Calculations on VSn2Se4Te2 in C2/m with r2SCAN+rVV10 (remark: not the ground state) yield a formation energy of -0.41 eV atom⁻¹.
Calculations on CdHg2Te3 in P3m1 with TM yield a formation energy of -0.15 eV atom⁻¹.
With AM05, we obtain for tetragonal In$_{8}$NP$_{7}$ in P$\bar{4}$m2 (remark: doubtful: it includes the strain energy of another functional's geometry) a formation energy of -0.14 eV atom⁻¹.
Calculations on tetragonal CrCoPd$_{2}$ intermetallic in P4/mmm with hybrid DFT (HSE06) (remark: doubtful: it relaxed to a cell whose proportions differ from the given one's by over 8%) yield a formation energy of -0.22 eV atom⁻¹.
With DFT-PBEsol, we obtain for orthorhombic Zr$_{4}$AuCu intermetallic in Cmmm a formation energy of -0.28 eV atom⁻¹.
With rSCAN, we obtain for BeHgCdO3 in Imm2 (remark: doubtful: it includes the strain energy of another functional's geometry) a formation energy of -1.30 eV atom⁻¹.
Calculations on cubic Zr$_{6}$AuAg intermetallic in Pm$\bar{3}$ with DFT (r2SCAN) yield a formation energy of -0.20 eV atom⁻¹.
With MACE-MPA-0 (machine-learned potential), we obtain for rhombohedral In$_{3}$GaAs$_{3}$Sb in R3m a formation energy of -0.23 eV atom⁻¹.